Formula  Space group  System  Method  Remark  Result
reaction [TeO(OH)2(H2O)2] + C2H4O2 ⇌ [Te(C2H3O2)(OH)3(H2O)2] in aqueous solution  -  ligand, in any protonation state: acetate  ωB97M-V/SMD//B3LYP-D4 with 12 explicit outer waters  not checked against measurements, and ωB97M-V/SMD's mean absolute error on binding constants is 2.5 log units  logarithmic equilibrium constant log K at 25 °C 2.9; standard reaction free energy ΔG° at 25 °C -16.4 kJ mol⁻¹
amorphous InGaO_x (In/Ga = 3/1)  -  O atom (bonded to 4 In; 3.80 Å from the defect) at interstitial H (charge -1; as a hydroxyl; nearest metals In at 2.6 Å, In at 2.6 Å, In at 2.7 Å, In at 2.7 Å and In at 3.1 Å)  HSE06 on r²SCAN geometries  such values missed their lab check; a learned potential made the glass; metals trap two of the electrons, and in HSE06 such forms are almost never as stable as charge +1; includes a lasting rearrangement of the glass  NQCC C_Q for ¹⁷O -1.82 MHz
monoclinic HfO2  P21/c  Ca on Hf's site next to Zr on Hf's site, charge -1, spin 1/2, about C1 symmetry  r²SCAN on HSE06 geometries  this charge is never the stable one  total net spin on calcium atoms 0.01 electrons; total net spin on hafnium atoms -0.02 electrons; total net spin on oxygen atoms 1.01 electrons; total net spin on zirconium atoms 0.00 electrons
a-InGaZnO4 (6.9 OH/nm²)  -  band of the bend of OH bonded to Ga and In (the highest in wavenumber of 3 such; one mode per cell) at the reacting site before the step O-H* + O-SiH2(NEt2)* → (O)2SiH2* + HNEt2 (earlier: SiH2(NEt2)2 binds at O-H and loses NEt2 as HNEt2), 1.2 nm² cell  r²SCAN+rVV10  not checked against measurements; one small patch, and a learned potential made the glass  IIR per cell (E ⊥ surface) 5.3 km/mol